Calculated properties

Calculations on Hg3Zn3Se2S2Te2 (Cm) with DFT (PBEsol) yield a formation energy referenced to the Cm phases of Hg3Zn3Se4Te2 and Hg3Zn3S4Te2 of -6.498 meV/atom.